DFT results

silver–tantalum neutral-atom pair in isolation, lowest state found, classical two-body scattering using the repulsive portion of V(R), COM collision energy | scalar-relativistic PBE0 (remark: not checked against measurements) | transport cross section at 100 eV: 5.06 Å² | transport cross section at 300 eV: 3.34 Å² | transport cross section at 1000 eV: 1.97 Å² | transport cross section at 3000 eV: 1.12 Å²
fluorine–lanthanum neutral-atom pair in isolation, lowest state found, classical two-body scattering using the repulsive portion of V(R), COM collision energy | scalar-relativistic ωB97M-V (remark: not checked against measurements) | transport cross section at 100 eV: 3.11 Å² | transport cross section at 300 eV: 1.98 Å² | transport cross section at 1000 eV: 0.996 Å²
titanium–chromium neutral-atom pair in isolation, lowest state found, classical two-body scattering using the repulsive portion of V(R), COM collision energy | scalar-relativistic r2SCAN (remark: not checked against measurements) | transport cross section at 100 eV: 2.84 Å² | transport cross section at 300 eV: 1.78 Å² | transport cross section at 1000 eV: 0.979 Å² | transport cross section at 3000 eV: 0.478 Å²
copper–technetium neutral-atom pair in isolation, lowest state found, classical two-body scattering using the repulsive portion of V(R), COM collision energy | scalar-relativistic CCSD(T) (remark: not checked against measurements; less sure, as one determinant describes the pair poorly) | transport cross section at 100 eV: 3.91 Å² | transport cross section at 300 eV: 2.46 Å² | transport cross section at 1000 eV: 1.39 Å² | transport cross section at 3000 eV: 0.758 Å²
zirconium–niobium neutral-atom pair in isolation, lowest state found, classical two-body scattering using the repulsive portion of V(R), COM collision energy | scalar-relativistic CCSD(T) (remark: not checked against measurements) | transport cross section at 100 eV: 4.61 Å² | transport cross section at 300 eV: 3.04 Å² | transport cross section at 1000 eV: 1.70 Å²
calcium–strontium neutral-atom pair in isolation, lowest state found, classical two-body scattering using the repulsive portion of V(R), COM collision energy | scalar-relativistic MP2 (remark: not checked against measurements) | transport cross section at 100 eV: 4.49 Å² | transport cross section at 300 eV: 2.58 Å² | transport cross section at 1000 eV: 1.26 Å²
chlorine–iodine neutral-atom pair in isolation, lowest state found, classical two-body scattering using the repulsive portion of V(R), COM collision energy | scalar-relativistic Hartree-Fock (remark: not checked against measurements) | transport cross section at 100 eV: 4.78 Å² | transport cross section at 300 eV: 2.84 Å² | transport cross section at 1000 eV: 1.41 Å² | transport cross section at 3000 eV: 0.676 Å²
lithium–aluminum neutral-atom pair in isolation, lowest state found, classical two-body scattering using the repulsive portion of V(R), COM collision energy | scalar-relativistic LDA (remark: not checked against measurements) | transport cross section at 100 eV: 1.32 Å² | transport cross section at 300 eV: 0.621 Å² | transport cross section at 1000 eV: 0.201 Å² | transport cross section at 3000 eV: 0.0607 Å²
strontium–gold neutral-atom pair in isolation, lowest state found, classical two-body scattering using the repulsive portion of V(R), COM collision energy | scalar-relativistic PBE0 (remark: not checked against measurements) | transport cross section at 100 eV: 5.18 Å² | transport cross section at 300 eV: 3.38 Å² | transport cross section at 1000 eV: 1.96 Å² | transport cross section at 3000 eV: 1.08 Å²
an isolated pair of neutral B and I atoms, lowest electronic state found, classical scattering by the repulsive part of the potential, by centre-of-mass energy | scalar-relativistic ωB97M-V (remark: not checked against measurements) | transport cross section at 100 eV: 2.96 Å² | transport cross section at 300 eV: 1.60 Å² | transport cross section at 1000 eV: 0.725 Å² | transport cross section at 3000 eV: 0.303 Å²
vanadium–cobalt neutral-atom pair in isolation, lowest state found, classical two-body scattering using the repulsive portion of V(R), COM collision energy | scalar-relativistic ωB97M-V (remark: not checked against measurements) | transport cross section at 100 eV: 2.88 Å² | transport cross section at 300 eV: 1.81 Å² | transport cross section at 1000 eV: 0.999 Å² | transport cross section at 3000 eV: 0.520 Å²
an isolated pair of neutral Y and Pt atoms, lowest electronic state found, classical scattering by the repulsive part of the potential, by centre-of-mass energy | scalar-relativistic r2SCAN (remark: not checked against measurements) | transport cross section at 100 eV: 4.93 Å² | transport cross section at 300 eV: 3.31 Å² | transport cross section at 1000 eV: 1.95 Å² | transport cross section at 3000 eV: 1.08 Å²
tellurium–tungsten neutral-atom pair in isolation, lowest state found, classical two-body scattering using the repulsive portion of V(R), COM collision energy | scalar-relativistic Hartree-Fock (remark: not checked against measurements) | transport cross section at 100 eV: 5.93 Å² | transport cross section at 300 eV: 3.76 Å² | transport cross section at 1000 eV: 2.12 Å² | transport cross section at 3000 eV: 1.19 Å²
hydrogen–indium neutral-atom pair in isolation, lowest state found, classical two-body scattering using the repulsive portion of V(R), COM collision energy | scalar-relativistic MP2 (remark: not checked against measurements) | transport cross section at 100 eV: 1.11 Å² | transport cross section at 300 eV: 0.531 Å² | transport cross section at 1000 eV: 0.196 Å² | transport cross section at 3000 eV: 0.0627 Å²
fluorine–potassium neutral-atom pair in isolation, lowest state found, classical two-body scattering using the repulsive portion of V(R), COM collision energy | scalar-relativistic r2SCAN (remark: not checked against measurements) | transport cross section at 100 eV: 2.22 Å² | transport cross section at 300 eV: 1.28 Å² | transport cross section at 1000 eV: 0.594 Å² | transport cross section at 3000 eV: 0.236 Å²
indium–iodine neutral-atom pair in isolation, lowest state found, classical two-body scattering using the repulsive portion of V(R), COM collision energy | scalar-relativistic r2SCAN (remark: not checked against measurements) | transport cross section at 100 eV: 5.66 Å² | transport cross section at 300 eV: 3.67 Å² | transport cross section at 1000 eV: 2.09 Å² | transport cross section at 3000 eV: 1.12 Å²
an isolated pair of neutral Al and Rh atoms, lowest electronic state found, classical scattering by the repulsive part of the potential, by centre-of-mass energy | scalar-relativistic r2SCAN (remark: not checked against measurements) | transport cross section at 100 eV: 3.56 Å² | transport cross section at 300 eV: 2.18 Å² | transport cross section at 1000 eV: 1.09 Å² | transport cross section at 3000 eV: 0.521 Å²
phosphorus–ruthenium neutral-atom pair in isolation, lowest state found, classical two-body scattering using the repulsive portion of V(R), COM collision energy | scalar-relativistic r2SCAN (remark: not checked against measurements) | transport cross section at 100 eV: 3.62 Å² | transport cross section at 300 eV: 2.29 Å² | transport cross section at 1000 eV: 1.16 Å² | transport cross section at 3000 eV: 0.561 Å²
an isolated pair of neutral Kr and Lu atoms, lowest electronic state found, classical scattering by the repulsive part of the potential, by centre-of-mass energy | scalar-relativistic LDA (remark: not checked against measurements) | transport cross section at 100 eV: 5.04 Å² | transport cross section at 300 eV: 3.14 Å² | transport cross section at 1000 eV: 1.75 Å² | transport cross section at 3000 eV: 0.975 Å²
sodium–aluminum neutral-atom pair in isolation, lowest state found, classical two-body scattering using the repulsive portion of V(R), COM collision energy | scalar-relativistic PBE0 (remark: not checked against measurements) | transport cross section at 100 eV: 2.31 Å² | transport cross section at 300 eV: 1.31 Å² | transport cross section at 1000 eV: 0.529 Å² | transport cross section at 3000 eV: 0.210 Å²
bromine–tellurium neutral-atom pair in isolation, lowest state found, classical two-body scattering using the repulsive portion of V(R), COM collision energy | scalar-relativistic MP2 (remark: not checked against measurements) | transport cross section at 100 eV: 5.21 Å² | transport cross section at 300 eV: 3.24 Å²
sulfur–gallium neutral-atom pair in isolation, lowest state found, classical two-body scattering using the repulsive portion of V(R), COM collision energy | scalar-relativistic PBE0 (remark: not checked against measurements) | transport cross section at 100 eV: 3.21 Å² | transport cross section at 300 eV: 1.88 Å² | transport cross section at 1000 eV: 0.981 Å² | transport cross section at 3000 eV: 0.463 Å²
an isolated pair of neutral Ca and V atoms, lowest electronic state found, classical scattering by the repulsive part of the potential, by centre-of-mass energy | scalar-relativistic LDA (remark: not checked against measurements) | transport cross section at 100 eV: 3.17 Å² | transport cross section at 300 eV: 1.86 Å² | transport cross section at 1000 eV: 0.960 Å² | transport cross section at 3000 eV: 0.448 Å²
an isolated pair of neutral P and Lu atoms, lowest electronic state found, classical scattering by the repulsive part of the potential, by centre-of-mass energy | scalar-relativistic LDA (remark: not checked against measurements) | transport cross section at 100 eV: 3.89 Å² | transport cross section at 300 eV: 2.41 Å² | transport cross section at 1000 eV: 1.26 Å² | transport cross section at 3000 eV: 0.644 Å²
an isolated pair of neutral Kr and Ta atoms, lowest electronic state found, classical scattering by the repulsive part of the potential, by centre-of-mass energy | scalar-relativistic CCSD(T) (remark: not checked against measurements) | transport cross section at 100 eV: 5.13 Å² | transport cross section at 300 eV: 3.21 Å² | transport cross section at 1000 eV: 1.78 Å²
argon–iron neutral-atom pair in isolation, lowest state found, classical two-body scattering using the repulsive portion of V(R), COM collision energy | scalar-relativistic PBE0 (remark: not checked against measurements) | transport cross section at 100 eV: 3.11 Å² | transport cross section at 300 eV: 1.81 Å² | transport cross section at 1000 eV: 0.949 Å² | transport cross section at 3000 eV: 0.448 Å²
fluorine–tungsten neutral-atom pair in isolation, lowest state found, classical two-body scattering using the repulsive portion of V(R), COM collision energy | scalar-relativistic CCSD(T) (remark: not checked against measurements) | transport cross section at 100 eV: 2.90 Å² | transport cross section at 300 eV: 1.81 Å² | transport cross section at 1000 eV: 0.970 Å² | transport cross section at 3000 eV: 0.479 Å²
an isolated pair of neutral N and Tl atoms, lowest electronic state found, classical scattering by the repulsive part of the potential, by centre-of-mass energy | scalar-relativistic PBE0 (remark: not checked against measurements) | transport cross section at 100 eV: 3.05 Å² | transport cross section at 300 eV: 1.84 Å² | transport cross section at 1000 eV: 0.940 Å² | transport cross section at 3000 eV: 0.446 Å²
sodium–technetium neutral-atom pair in isolation, lowest state found, classical two-body scattering using the repulsive portion of V(R), COM collision energy | scalar-relativistic CCSD(T) (remark: not checked against measurements; less sure, as one determinant describes the pair poorly) | transport cross section at 100 eV: 3.43 Å² | transport cross section at 300 eV: 1.94 Å² | transport cross section at 1000 eV: 0.959 Å² | transport cross section at 3000 eV: 0.453 Å²
selenium–tantalum neutral-atom pair in isolation, lowest state found, classical two-body scattering using the repulsive portion of V(R), COM collision energy | scalar-relativistic r2SCAN (remark: not checked against measurements) | transport cross section at 100 eV: 4.78 Å² | transport cross section at 300 eV: 3.05 Å² | transport cross section at 1000 eV: 1.71 Å² | transport cross section at 3000 eV: 0.961 Å²
nitrogen–cesium neutral-atom pair in isolation, lowest state found, classical two-body scattering using the repulsive portion of V(R), COM collision energy | scalar-relativistic r2SCAN (remark: not checked against measurements) | transport cross section at 100 eV: 3.13 Å² | transport cross section at 300 eV: 1.84 Å² | transport cross section at 1000 eV: 0.875 Å² | transport cross section at 3000 eV: 0.391 Å²
neon–cesium neutral-atom pair in isolation, lowest state found, classical two-body scattering using the repulsive portion of V(R), COM collision energy | scalar-relativistic PBE0 (remark: not checked against measurements) | transport cross section at 100 eV: 3.61 Å² | transport cross section at 300 eV: 2.16 Å² | transport cross section at 1000 eV: 1.07 Å²